First-principles data

DFT-r2SCAN gives Zr6Ir7Ga16 (Fm-3m) a total magnetic moment per atom of 0.00 μB per atom. r²SCAN+rVV10 predicts that Rb3SbTe4 (P1) has a ρ_calc of 4.32 g/cc and a crystal binding energy relative to isolated atoms of 2.69 eV atom⁻¹. DFT-r2SCAN predicts that K4Na5Lu9O18 (C2/m) has a hydrogenic donor binding energy of 38.47 meV, an effective donor Bohr radius aD of 12.5 angstrom and a static permittivity εs in the screened Coulomb potential of a point charge of 14.8. DFT-r2SCAN predicts that TmRhSi3 (Cmmm) has a ρ_calc of 6.85 g/cc and a total DOS at the Fermi energy of 0.358 per eV per atom. DFT-r2SCAN gives LaMgNi (P-62m) a total magnetic moment per atom of 0.00 μB per atom. DFT-r2SCAN predicts that NdNi2Ge2 (I4/mmm) (remark: 4f moments left out) has a total magnetic moment per atom of 0.00 μB per atom. DFT-PBE predicts that a (0 0 1)-oriented surface of Cu3Sb4S8 (Pm) has a surface formation energy of 0.10 J m⁻². As measured, KLiSO4 (P63) has a density of 2.393 g/cm³. DFT-r2SCAN gives lithium potassium sulfate (P6_3) a ρ_calc of 2.40 g/cc, an energy above the convex hull of competing phases of -7 meV per atom and a crystal binding energy relative to isolated atoms of 4.44 eV atom⁻¹. DFT-r2SCAN predicts that TcFeAl4 (F222) has a ρ_calc of 5.27 g/cc, an energy above the convex hull of competing phases of 63 meV per atom, a crystal binding energy relative to isolated atoms of 4.56 eV atom⁻¹ and a total DOS at the Fermi energy of 0.48 per eV per atom. DFT-r2SCAN predicts that Na2SnCl6 (R3) has a V/N of 26.8 Å³ per atom. DFT-r2SCAN gives ThRh2Si2 (I4/mmm) a formation energy of -1.14 eV atom⁻¹. Our DFT code (PBEsol) gives GaN: GaN with 1 C, 1 Mg and 1 H added, and 1 Ga and 1 N removed, in charge state −1, structure 4cb7c2 an E − E_start of -0.63 eV. r²SCAN+rVV10 gives CsLaS2 (R-3m) a computed E_gap of 2.77 eV. DFT-r2SCAN predicts that a H_i center in TaNiGe (Pnma) has a binding energy of a single interstitial H atom of -0.31 eV, a relaxation volume Ω_rel of an interstitial hydrogen atom of 2.2 Å3 and a M_tot(host cell + one H atom) − M_tot(host cell) of 0.00 μB. DFT-PBE predicts that OsPt2B2 (P6_3/mmc) has a V/N of 12.0 Å³ per atom. HSE (33% exact exchange) defect and phase energies in mass action predicts that ZnTe with 11% ZnSe, doped with 10^20.35 cm⁻³ Li and 10^20.2 cm⁻³ Al, grown at 1000 °C with anion share 0.8 has a log10 of the solubility limit in cm⁻³ of 20.59 and a supersaturation Δμ of -0.0739 eV. r²SCAN ΔSCF with a full core hole gives the Cl–Si(O)(O)–O–Si–NH2 surface dimer (ε = +0.5%) an O 1s XPS peak shift of -0.32 eV and a Si 2p CLS (right atom) of 1.39 eV. RPBE predicts that a (10-10)-oriented surface of ReB2-type tungsten diboride (P6_3/mmc) has a RPBE ΔE_ads(*N) of -1.31 eV, a RPBE ΔE_ads(*O) of -1.75 eV and a nitrogen adsorption energy minus oxygen adsorption energy calculated with the RPBE functional of 0.44 eV. DFT-r2SCAN gives the (150) surface of SrPdH (Cmcm) a surface formation energy of 0.64 J m⁻². r²SCAN-D4 gives the Sn site in silica chabazite with 3 Ge atoms a binding energy of H2O of 81.6 kJ mol⁻¹, a mass density (ρ) of 1.96 g/cc and a limiting pore aperture of 3.6 angstrom. VASP (PBE-D3) gives AlPO4 (framework type CAN) at T = 350 K and p = 5 bar (SF6/N2 mixture with 10% SF6, desorption pressure 0.02 bar) a percentage released of 23.5 %. VASP (PBEsol) gives Ge co-doped with In (10^18 cm⁻³) and Sb (10^19.8 cm⁻³) and grown at 900 °C (remark: in holes, at the solubility limit) a log10 doping limit (cm⁻³) of 18.02. DFT-r2SCAN gives MgO: MgO with 1 B and 2 H added, and 1 Mg removed, in charge state +1, structure 3ee235 an E − E_start of -1.83 eV. DFT-r2SCAN gives CaPtAlSi2 (I4mm) a ρ_calc of 5.74 g/cc, a crystal binding energy relative to isolated atoms of 4.80 eV atom⁻¹ and a total DOS at the Fermi energy of 0.27 per eV per atom. VASP (PBEsol, Makov-Payne) gives threefold vacancy beside Ta and La in HfO2 at Δμ(O) = −4 eV a thermal ionisation energy of the first trapped electron of 1.46 eV, a relaxation energy E_rel of the first electron of 1.09 eV, an optical detrapping energy of the first captured electron of 2.56 eV, an effective correlation energy U of 0.323 eV and a binding energy Eb of 1.07 eV. r²SCAN+rVV10 predicts that PaC (P4/mmm) has a V/N of 19.0 Å³ per atom. DFT-r2SCAN predicts that Cu2WTe4 (I-42m) has a computed smallest direct gap of 0.98 eV. DFT-HSE06 gives RbYTe2 (P63/mmc) a computed E_gap of 2.04 eV. DFT-r2SCAN gives a (1 1 3)-oriented surface of Pt5PbP (P4/mmm) a surface formation energy of 1.07 J m⁻². VASP (PBE-D3) gives Cd(pyrazine)2TaOF5 a free diameter of the channel bottleneck of 4.28 angstrom, a binding energy of CO2 of 40.9 kJ mol⁻¹ and a binding energy of C2H2 of 42.4 kJ mol⁻¹. DFT-HSE06 gives MgPdCl4 (P-1) a computed E_gap of 1.90 eV. r²SCAN+rVV10 predicts that SrMgOsO6 (P-31c) has a ρ_calc of 5.42 g/cc, an energy above the convex hull of competing phases of 38 meV per atom and a crystal binding energy relative to isolated atoms of 5.27 eV atom⁻¹.